Calculations on Mn2O5P (C2/c) with r2SCAN+U yield an E_hull of 5 meV atom⁻¹ and a ρ of 4.06 g/cm3. Calculations on the vanadium manganese boride VMn2B4 (Immm) with DFT (r2SCAN) yield a worst-axis ρ_0λ of 18.9 ×10⁻¹⁶ Ω m² and a current spin polarization of -6 %. With DFT (r2SCAN), we obtain for Hf2ZrNi4Bi4 intermetallic (I-42m) a bulk-to-shear modulus ratio of 1.79, a longitudinal elastic wave velocity (v_l) of 4.14 km/s, a shear wave velocity of 2.34 km/s, a Debye-averaged speed of sound of 2.61 km/s, a T_D of 280 K and a glass limit of κ_lat of 0.64 W/m-K. With hybrid DFT (HSE06), we obtain for Zn2FeTeO6 (P1) a max. abs. magnetic moment per Fe atom (within atomic spheres) of 3.43 Bohr magnetons. Calculations on La2CuAuAl6 (P4mm) with DFT (r2SCAN) yield a bulk modulus B of 89 GPa. Calculations on Sc2Ga2Al intermetallic (Fdd2) with DFT (r2SCAN) yield a C44 of 58.3 GPa, a C55 of 62.3 GPa and a C66 of 45.9 GPa. Calculations on Sc5Au4Al intermetallic (P4/mmm) with DFT (r2SCAN) yield an imaginary part of the dielectric constant due to interband transitions at 3 eV of 8.6 and an imaginary part of the dielectric constant due to interband transitions at 5 eV of 7.2. With DFT (r2SCAN), we obtain for HfPtCuZn (F-43m) a N_5d(E_F) of Hf in states/(eV·Hf atom) of 1.10, a N_5d(E_F) of Pt in states/(eV·Pt atom) of 0.23, a N_3d(E_F) of Cu in states/(eV·Cu atom) of 0.17 and a N_3d(E_F) of Zn in states/(eV·Zn atom) of 0.010. With DFT (r2SCAN), we obtain for YCo3Al2 intermetallic (P6/mmm) a shortest Co–Al bond length of 2.42 Å and a shortest Y–Al bond length of 2.99 Å. Calculations on Sr3MgTc2O9 (P-3m1) with DFT (r2SCAN) yield an enthalpy of formation of -2.56 eV/atom. Calculations on the sodium strontium chloride Na2Sr5Cl12 (C2/m) with r2SCAN+rVV10 yield a VB1–VB2 splitting of 0.02 eV. With r2SCAN+rVV10, we obtain for K2TlCdBr6 (P21/c) an average Bader charge of K of 0.86 e, an average Bader charge of Tl of 0.88 e, an average Bader charge of Cd of 1.07 e and an average Bader charge of Br of -0.61 e. With r2SCAN+U+rVV10 shifted to the HSE06 gap, we obtain for the rubidium sodium iron bromide RbNaFeBr4 (P2_1) a n(589 nm) at 13° from c of 1.77, a n (E ∥ b, λ = 589 nm) of 1.77 and a real part of the refractive index at 589 nm with the electric field 31° off the a axis of 1.78. With r2SCAN+rVV10, we obtain for Br2IRu (Amm2) a real part of the dielectric function at 633 nm of 7.9 and an imaginary part of the dielectric constant at a wavelength of 633 nm of 4.8. With DFT (r2SCAN), we obtain for YPtZn2Al intermetallic (Imm2) an enthalpy of formation of -0.73 eV/atom. With r2SCAN+rVV10 shifted to the HSE06 gap, we obtain for C6H8O6U (P-1) a n(589 nm) at 55° from c of 1.66, a 589 nm refractive index along an indicatrix axis inclined at 40° to b of 1.68 and a n(589 nm) at 36° from c of 1.76. Calculations on Hf3Te2 (I4/mmm) with hybrid DFT (HSE06) yield a calculated band gap in the presence of spin-orbit coupling of 0.00 eV. Calculations on ScMg2In3 intermetallic (P-1) with DFT (r2SCAN) yield a scandium electric field gradient (V_zz) of -0.94 ×10²¹ V/m², an EFG asymmetry (Sc) of 0.88, an unsigned quadrupole coupling constant (QCC) of Sc of 4.98 MHz and a highest ν_NQR(Sc) of 0.978 MHz. Calculations on Zr6Rh5Ir (Immm) with DFT (r2SCAN) yield an imaginary part of the dielectric constant due to interband transitions at 0.5 eV of 101, an imaginary part of the dielectric constant due to interband transitions at 0.75 eV of 48, an imaginary part of the dielectric constant due to interband transitions at 1 eV of 28, an imaginary part of the dielectric constant due to interband transitions at 1.25 eV of 21, an imaginary part of the dielectric constant due to interband transitions at 1.5 eV of 15 and an imaginary part of the dielectric constant due to interband transitions at 2 eV of 11. Calculations on the rubidium lithium neptunium chloride Rb2LiNpCl6 (C2/m) with r2SCAN+U yield a magnitude of the spin contribution to the neptunium magnetic moment in the presence of SOC of 3.56 Bohr magnetons and a spin contribution to the total magnetic moment with SOC of 3.88 μB per formula unit. With DFT (r2SCAN), we obtain for Li2O6PdTe (R3) a shortest Te–O bond length of 1.94 Å, a shortest Li–O bond length of 2.00 Å and a shortest Pd–O bond length of 2.00 Å. With r2SCAN+rVV10, we obtain for SSi3Te3Y8 (R-3m) a calculated band gap in the presence of spin-orbit coupling of 0.00 eV. Calculations on Ti3VMo4 intermetallic (Immm) with DFT (r2SCAN) yield a vanadium electric field gradient (V_zz) of -2.39 ×10²¹ V/m², an EFG asymmetry (V) of 0.24, an unsigned quadrupole coupling constant (QCC) of V of 3.01 MHz and a highest ν_NQR(V) of 0.640 MHz. Calculations on SrAuGa4 intermetallic (Cmcm) with DFT (r2SCAN) yield a calculated energy gap of 0.00 eV.